PtPdNi2SiGe3 (#6), -1.6% uniaxial strain along [001] by PBEsol => electronic density of states near the Fermi level (within about 0.2 eV) 0.307 states/eV per atom, E_strained − E_unstrained 1.549 meV atom⁻¹, σ_uniaxial (tensile > 0) -2.189 GPa
Zr3Nb3Ir2 (#25), +1.12% shear strain between [100] and [001] by HSE06 => electronic density of states near the Fermi level (within about 0.2 eV) 0.615 states/eV per atom, E_strained − E_unstrained 0.258 meV atom⁻¹, shear stress 0.405 GPa
WAl8 (#139) by MN12-L => electronic density of states near the Fermi level (within about 0.2 eV) 0.469 states/eV per atom
BaV2SnO6 (P4/mmm) by r2SCAN+rVV10 => electronic density of states near the Fermi level (within about 0.2 eV) 0.302 states/eV per atom, spin polarisation near the Fermi level 99.73 %, max. atomic spin moment ms 1.081 Bohr magnetons
Ru3NiGe4 (#6) by BEEF-vdW => electronic density of states near the Fermi level (within about 0.2 eV) 0.496 states/eV per atom
HfMnC (P-62m), -2.4% biaxial strain in the (0001) plane, other dimensions held by LDA => electronic density of states near the Fermi level (within about 0.2 eV) 0.592 states/eV per atom
URhAl (#189), +0.75% uniaxial strain along [0001] by HISS => electronic density of states near the Fermi level (within about 0.2 eV) 0.432 states/eV per atom, spin polarisation near the Fermi level 9.56 %, max. atomic spin moment ms 1.981 Bohr magnetons [observed: unstrained URhAl (ZrNiAl type, P-62m): ordered moment 0.94 μB (for U, polarized neutron diffraction)]
HfFeRhTl (#216) by LDA => electronic density of states near the Fermi level (within about 0.2 eV) 0.279 states/eV per atom, ⟨vF⟩ 2.914 10⁵ m/s
Sr3Zn (#123), +2% biaxial strain in the (001) plane by HSE06 => electronic density of states near the Fermi level (within about 0.2 eV) 0.640 states/eV per atom, ⟨vF⟩ 5.304 10⁵ m/s
NbFeBC (P4/nmm), on the lattice of HfFeBC by LDA+SOC => electronic density of states near the Fermi level (within about 0.2 eV) 0.584 states/eV per atom, max. atomic spin moment ms 1.520 Bohr magnetons, magnitude of the largest atomic orbital magnetic moment 0.042 Bohr magnetons
Ta4Mo3 (I4/mmm) by revTPSS => electronic density of states near the Fermi level (within about 0.2 eV) 0.821 states/eV per atom
Ni2V2Se3S3 (Pm) by PBEsol => electronic density of states near the Fermi level (within about 0.2 eV) 0.602 states/eV per atom
HfTaSeTe3 (#6), -1% biaxial strain in the (001) plane by r2SCAN+rVV10 => electronic density of states near the Fermi level (within about 0.2 eV) 0.440 states/eV per atom, E_strained − E_unstrained 1.921 meV atom⁻¹, average in-plane stress (σxx + σyy)/2 (tensile > 0) -1.194 GPa
cubic perovskite BaBiO3, at 8 GPa by mBEEF => electronic density of states near the Fermi level (within about 0.2 eV) 0.144 states/eV per atom
Pd2AuTe6 (#162), -2.4% biaxial strain in the (0001) plane by vdW-DF (remark: doubtful) => electronic density of states near the Fermi level (within about 0.2 eV) 0.525 states/eV per atom
TaMoRh8 (#65) by HSE06 => electronic density of states near the Fermi level (within about 0.2 eV) 0.665 states/eV per atom
RuNi3Co2 (P3m1) by r2SCAN => electronic density of states near the Fermi level (within about 0.2 eV) 1.146 states/eV per atom, spin polarisation near the Fermi level -48.53 %, max. atomic spin moment ms 1.950 Bohr magnetons
TaPtGe (#11) by MS-PBEl => electronic density of states near the Fermi level (within about 0.2 eV) 0.360 states/eV per atom
Ni2Ge (#129) by PBEsol => electronic density of states near the Fermi level (within about 0.2 eV) 0.266 states/eV per atom, energy relative to the Pnma phase 41.66 meV atom⁻¹
Sr4AgCu3 (#25), -1% uniaxial strain along [100] by r2SCAN => electronic density of states near the Fermi level (within about 0.2 eV) 0.543 states/eV per atom, E_strained − E_unstrained 0.342 meV atom⁻¹, σ_uniaxial (tensile > 0) -0.280 GPa
Rh2Li3 (#166), at 4 GPa by PBEsol => electronic density of states near the Fermi level (within about 0.2 eV) 0.876 states/eV per atom
Mo5W4Al (P4/mmm), on the lattice of Ta5W4Al by rVV10 => electronic density of states near the Fermi level (within about 0.2 eV) 0.819 states/eV per atom
Sn2GePb (#187) by PBEsol => electronic density of states near the Fermi level (within about 0.2 eV) 0.204 states/eV per atom
FeCo3 (#221), on the lattice of TiCo3 by v2-sregTM => electronic density of states near the Fermi level (within about 0.2 eV) 0.724 states/eV per atom, ⟨vF⟩ 4.078 10⁵ m/s, spin polarisation near the Fermi level -60.37 %, max. atomic spin moment ms 2.676 Bohr magnetons
Ba4Pt (#221), +1.5% biaxial strain in the (001) plane by r2SCAN+rVV10 => electronic density of states near the Fermi level (within about 0.2 eV) 0.745 states/eV per atom, E_strained − E_unstrained 2.643 meV atom⁻¹, average in-plane stress (σxx + σyy)/2 (tensile > 0) 0.539 GPa
AuPdNiGa (#47) by HSE06 => electronic density of states near the Fermi level (within about 0.2 eV) 0.210 states/eV per atom, ⟨vF⟩ 4.029 10⁵ m/s
RuNiCu5Al (#25), at 8 GPa by LAK => electronic density of states near the Fermi level (within about 0.2 eV) 0.689 states/eV per atom
Li3In2 (#166), +1% biaxial strain in the (0001) plane by PBEsol => electronic density of states near the Fermi level (within about 0.2 eV) 0.213 states/eV per atom, E_strained − E_unstrained 0.844 meV atom⁻¹, average in-plane stress (σxx + σyy)/2 (tensile > 0) 0.998 GPa
Ba3Ag2P4 (#12) by HISS (remark: doubtful) => electronic density of states near the Fermi level (within about 0.2 eV) 0.295 states/eV per atom
ordered Hf0.2Ti0.8N (#139), +0.75% uniaxial strain along [110] by BEEF-vdW => electronic density of states near the Fermi level (within about 0.2 eV) 0.440 states/eV per atom
SrMgPd2Hg (I-4m2) by PBEsol => electronic density of states near the Fermi level (within about 0.2 eV) 0.378 states/eV per atom
IrCo4Ag3 (#156) by TASK => electronic density of states near the Fermi level (within about 0.2 eV) 0.655 states/eV per atom, spin polarisation near the Fermi level -55.27 %, max. atomic spin moment ms 2.022 Bohr magnetons